crystal, symmetry, system, method, remark, result
SiHClI + Br⁻ channel of DEA to gaseous SiHClBrI, -, -, r2SCAN-D4//ωB97X-D3(BJ), not checked against measurements, thermodynamic energy threshold E_thr at 0 K 0.44 eV
isolated neutral Li–W atom pair, -, "lowest-lying state found, central collision (b = 0), energy in the centre-of-mass frame", scalar-relativistic CCSD(T), not checked against measurements, r_min at 300 eV 0.532 Å; r_min at 1000 eV 0.3483 Å; r_min at 3000 eV 0.2189 Å
amorphous In-Ga-Zn oxide (In:Ga:Zn = 1:1:2), -, "Zn atom (bonded to 4 O; 3.42 Å from the defect) at an O vacancy (charge +2; the missing O was bonded to 2 In and 2 Zn; nearest metals Zn at 2.1 Å, In at 2.1 Å, In at 2.5 Å, Zn at 2.7 Å and Zn at 3.3 Å)", r2SCAN, "not checked against measurements; a learned potential made the glass; without the cell's charged background, about 0.2 eV higher per unit of positive charge; with the core hole its sign may differ", initial-state Zn 1s core-level binding energy shift relative to the Zn average in the defect-free film 0.27 eV; initial-state ΔBE(Zn 1s) vs. the same atom without the defect -0.02 eV
gaseous SbOF3, -, name: trifluorooxoantimony, ωB97M-V//ωB97X-D3(BJ), -, "positive-ion energy change on relaxing from the neutral's geometry -0.60 eV; ΔE_relax (anion, neutral geometry → anion geometry) -1.08 eV"
"In-Ga-Zn oxide (amorphous, 1:3:6 metal atomic ratio)", -, "O atom (bonded to 1 In, 1 Ga and 1 Zn; 3.77 Å from the defect) at an O vacancy holding one H (charge +1; as H on metal; the missing O was bonded to 2 In, 1 Ga and 1 Zn; nearest metals In at 1.8 Å, Zn at 2.2 Å, Ga at 2.2 Å, In at 2.5 Å and Zn at 3.4 Å)", r2SCAN, such values missed their lab check; a learned potential made the glass; includes a lasting rearrangement of the glass, NQCC C_Q for ¹⁷O 6.48 MHz; ηQ 0.47
beta-Si3N4, P63/m, "Al on Si's site, charge -1, atom: N with 2 Si at 1.69 Å and 1 Al at 1.83 Å, 1.8 Å from the defect", PBEsol ΔSCF on r2SCAN geometries, such values missed their lab check, ΔEB(N 1s) relative to the same site in the perfect lattice -1.33 eV; ΔEB(N 1s) relative to the perfect-crystal N site average -1.23 eV
SO₂ on the bare (001) surface of TiSi₂ in the C54 structure, -, "coverage 0.64 per nm², reacted: split into 2 × O (on Si and Ti) and S (on Si and Ti), 2 S-O bonds opened", optB88-vdW, "not checked against measurements; the thin slab distorts; the surface is metastable, as it has a lower form; other products may be lower", E_ads for reactive adsorption from the gas phase (negative if exothermic) -6.92 eV
CO₂(ads) on bare monoclinic-phase HfO₂(1̄11), -, "coverage 0.76 × 10¹⁴ cm⁻², molecular state", r2SCAN+rVV10, -, Bader net charge on the adsorbed molecule or its fragments -0.20 e; adsorption-induced vacuum level shift 0.32 eV
AlRu, "Pm3̄m, #221", "(123)[111̄] shear loading, all other σij = 0", r2SCAN, "run without spin, though a magnetic state lies lower at the highest stress; past the first instability in r2SCAN", ΔV/V0 at shear strain γ = 21% 2.3 %; ΔV/V0 at shear strain γ = 24.5% 3.0 %; ΔV/V0 at shear strain γ = 26% 3.4 %; ΔV/V0 at shear strain γ = 28% 3.9 %; ΔV/V0 at shear strain γ = 31.5% 4.7 %
amorphous In-Zn mixed oxide with a molar In-to-Zn ratio of 1:5, -, "In atom (bonded to 5 O; 2.32 Å from the defect) at an O vacancy (charge +2; the missing O was bonded to 3 In; nearest metals In at 2.1 Å, In at 2.3 Å, In at 2.9 Å, Zn at 2.9 Å and Zn at 3.1 Å)", r2SCAN, "not checked against measurements; a learned potential made the glass; includes a lasting rearrangement of the glass; without the cell's charged background, about 0.2 eV higher per unit of positive charge; with the core hole its sign may differ", initial-state In 1s core-level binding energy shift relative to the In average in the defect-free film -0.39 eV; initial-state ΔBE(In 1s) vs. the same atom without the defect -0.27 eV
amorphous In-Ga-Zn oxide (In:Ga:Zn = 10:1:1), -, "O atom (neighbours Ga at 1.85 Å (which has 4 O), In at 2.09 Å (4 O), In at 2.11 Å (3 O); 3.23 Å from the defect) at an O vacancy holding one H (charge -1; as H on metal; the missing O was bonded to 3 In; nearest metals In at 2.1 Å, In at 2.1 Å, In at 3.1 Å, In at 3.6 Å and Ga at 3.7 Å)", r2SCAN, "such values missed their lab check; a learned potential made the glass; it may ionize in a larger cell; metals trap two of the electrons, and in HSE06 such forms are almost never as stable as charge +1; includes a lasting rearrangement of the glass", NQCC C_Q for ¹⁷O 6.28 MHz; ηQ 0.57
the gas-phase reaction Si(iPr)(OMe)3 → SiH(OMe)3 + propene, -, -, ωB97M-V//PBE0-D3(BJ), not checked against measurements, enthalpy change of the reaction at 298 K 123.7 kJ/mol; Gibbs free energy change of the reaction at 298 K and 1 bar 70 kJ/mol; Gibbs free energy change of the reaction at 500 K and 1 bar 32 kJ/mol; Gibbs free energy change of the reaction at 700 K and 1 bar -5 kJ/mol
amorphous Ga-Zn mixed oxide with a molar Ga-to-Zn ratio of 2:1, -, "H atom (neighbours Ga at 1.60 Å (which has 3 O), Zn at 1.92 Å (3 O); nearest O at 2.68 and 2.74 Å) at an O vacancy holding two H (charge +1; as two H on metals; the missing O was bonded to 2 Ga and 2 Zn; nearest metals Ga at 2.2 Å, Zn at 2.4 Å, Ga at 2.4 Å, Zn at 2.6 Å and Ga at 3.6 Å)", HSE06 on r2SCAN geometries, a learned potential made the glass; this form is never the stable one in HSE06, spin-up minus spin-down s-electron count in the atomic PAW sphere 0.000 electrons
the reaction cyclo[C(CH2CH3)CH2CH2CH2CH2]* → cyclo[C(CH2CH3)CH2CH2CH2CH]* + H* on Ni/Si-terminated NiSi(010) (axes b < a < c), -, -, rev-vdW-DF2, this method missed its lab check, reaction barrier measured from the adsorbed reactant 1.07 eV
the gas-phase reaction TeI2 + H2O → TeI(OH) + HI, -, -, transition-state theory on ωB97M-V//PBE0-D3(BJ), not checked against measurements; the barrier from the reactants' complex may be much higher, "log10(k′/s⁻¹), with k′ the pseudo-first-order rate constant at 100 Pa co-reactant and 200 °C -13.5; log10(k′/s⁻¹), with k′ the pseudo-first-order rate constant at 100 Pa co-reactant and 300 °C -10.7; log10(k′/s⁻¹), with k′ the pseudo-first-order rate constant at 100 Pa co-reactant and 400 °C -8.7"
aqueous acid–base equilibrium [VOF₃(HF)(H₂O)] ⇌ H⁺ + [VOF₄(H₂O)]⁻, -, -, r2SCAN-D4/SMD//B3LYP-D4 with no outer waters and a literature proton hydration energy, the same calculation in ωB97M-V/SMD missed its lab check; the method's mean absolute error on like measurements is 4.0 log units, negative base-10 logarithm of the acid dissociation constant at 25 °C -10.4
the gas-phase reaction Si(CH3)3(N(CH3)2) + Si(OH)(OSiH3)3 → Si(CH3)3(OSi(OSiH3)3) + HN(CH3)2, -, second reactant: a molecular model of a lone silanol; surface modeled: silica, transition-state theory with Eckart tunneling on r2SCAN-D4//ωB97X-D3(BJ), not checked against measurements, decadic logarithm of the reaction rate constant in cm³ per molecule per second at 100 °C in the high-pressure limit -21.3; decadic logarithm of the reaction rate constant in cm³ per molecule per second at 200 °C in the high-pressure limit -20.7; decadic logarithm of the reaction rate constant in cm³ per molecule per second at 300 °C in the high-pressure limit -20.3; decadic logarithm of the reaction rate constant in cm³ per molecule per second at 400 °C in the high-pressure limit -19.9
anatase TiO2 with 2 Nd for Ti and 1 O vacancy in 8 formula units, -, "lowest arrangement found, stress-free", r2SCAN+rVV10, this method missed its lab check; the rutile cell is partly reconstructed; the anatase cell is probably only metastable; the anatase cell is partly reconstructed; these methods wrongly put other TiO2 phases below rutile, total energy referenced to the rutile polymorph -129.1 meV per formula unit
AlNi, "Pm3̄m, #221", "1/2[11̄1](110) slip, εxx = εyy = +2%, with x and y in the plane", RPBE on r2SCAN geometries, not checked against measurements; the energy rises all the way to the end, "γ_usf, relaxed parallel as well as perpendicular to the slip plane 708 mJ/m²"
clean (110) facet of W, -, "reaction OctSH → C8H17S* + H* (OctSH = 1-octanethiol), 1.48 nm² surface unit cell", RPBE//r2SCAN+rVV10, r2SCAN+rVV10 missed its lab check on barriers; crowded by its periodic images, surface reaction barrier starting from the adsorbed state 0.10 eV; apparent activation energy relative to the separated reactants -0.21 eV
Σ35 (513)[11-2] symmetric tilt grain boundary in rock-salt TaC, -, -, r2SCAN, not checked against measurements, work of separation relative to the crystal's relaxed free surfaces 3.89 J m⁻²; work of separation of the perfect crystal along the grain boundary planes 6.23 J m⁻²
reaction SiH* → H* + Si* on Si-terminated MnP-type RhSi(011) (axes b < a < c), -, -, harmonic transition-state theory on RPBE//rev-vdW-DF2, -, "log10 kf(200 °C) in s⁻¹ 9.1; log10 kf(300 °C) in s⁻¹ 9.8; log10 kf(400 °C) in s⁻¹ 10.3; log₁₀(k_−1/s⁻¹), reverse step, per site with θ = 1 for each reacting adsorbate, T = 300 °C 8.0"
isolated neutral Ge–Ge atom pair, -, "lowest-lying state found, central collision (b = 0), energy in the centre-of-mass frame", scalar-relativistic ωB97M-V, not checked against measurements, r_min at 1000 eV 0.581 Å; r_min at 3000 eV 0.4048 Å
exchange reaction IrF₆(g) + Al(CH₃)₃(g) → Ir(CH₃)F₅(g) + Al(CH₃)₂F(g), -, -, ωB97M-V//ωB97X-D3(BJ), -, Eckart tunneling coefficient of the highest-lying transition state at 100 °C 1; Eckart tunneling coefficient of the highest-lying transition state at 200 °C 1; Eckart tunneling coefficient of the highest-lying transition state at 300 °C 1; Eckart tunneling coefficient of the highest-lying transition state at 400 °C 1
cubic In₂O₃, -, "V_O-V_O, lowest formation energy configuration for each q", DD-r2SCAN, the pair may not be bound; not checked against measurements, "lowest principal value of the force dipole tensor at defect charge q = +4, Fermi level at the top of the valence band (positive when it dilates the crystal) 7.0 eV; elastic dipole P_mid (intermediate eigenvalue, positive for outward expansion of the crystal), charge +4, EF = VBM 11.7 eV; maximum eigenvalue of the elastic dipole tensor Pij for q = +4 and EF = E_VBM (positive = expansive) 15.5 eV"
gas-phase dissociative electron attachment e⁻ + SiEt(OMe)3 → SiEt(OMe)2 + OCH3⁻, -, -, B2GP-PLYP-D3(BJ)//ωB97X-D3(BJ), not checked against measurements, thermodynamic energy threshold E_thr at 0 K 3.73 eV
AlCpCl2 adsorbed on Al/Rh-terminated RhAl(110), -, -, rev-vdW-DF2, -, intra-adsorbate Al–C bond length 2.16 Å; longest intra-adsorbate Al-Cl bond length 2.26 Å
densified a-SiO₂, -, "one N2 molecule, at the bottleneck of one simulation cell, within a ring of 8 Si and 8 O, centered 1.95 Å from the nearest atom of the unperturbed glass, shortest contact N···O 2.39 Å", r2SCAN+rVV10, not checked against measurements; the glass is a bond-switching model, "permeation activation energy EP (maximum along the most favorable pathway through the glass, measured from the free gas) 1.27 eV; diffusion barrier (highest point on the lowest-barrier path through the glass, relative to the lowest-energy site) 1.57 eV; zero-point contribution to the permeation barrier 0.06 eV"
the reaction N2H4* → 2 NH2* on Ru(0001) precovered with 1.9 (Cp) per nm², -, 1.59 nm² cell, RPBE//rev-vdW-DF2, -, reaction barrier measured from the adsorbed reactant 0.20 eV; reverse Ea relative to isolated adsorbed products 2.04 eV
"Gd–Ce co-doped polar o-phase Hf₀.₅Zr₀.₅O₂ (Pca2_1) with Gd on 12.5% and Ce on 6.25% of cation sites, compensated by vacancies on 3.12% of O sites", -, "0 GPa, one Hf₁₃Zr₁₃Gd₄Ce₂O₆₂ quasirandom supercell, spatially uniform +P to −P switching, tetragonal pathway", HSE06 on r2SCAN+rVV10 geometries, not checked against measurements; the polar phase is strongly distorted; a more distorted form of the stress-free polar phase is lower; the reversed state isn't stable, activation energy to reach the tetragonal phase 8.7 meV per formula unit
4H-SiC, -, "Ti_Si-V_Si, 4H polytype, charge -3, spin 1/2, on the hexagonal site of Si and the quasi-cubic site of Si, about C1 symmetry, nucleus: Si with 4 C at 1.83 to 1.90 Å, 1.83 Å from the atom with the most spin", PBEsol on HSE06 geometries, -, ∫(ρ↑ − ρ↓) dV over the atom's Voronoi cell 0.009 electrons
"molybdenum cluster (3 atoms) on α-phase Al₂O₃(0001) (fluorinated, 15.3 μ-F per nm²)", -, no reaction with the surface, r2SCAN+rVV10, this method missed its lab check; the flat form isn't level, energy of the heaped or upright form less the flat-lying form -0.02 eV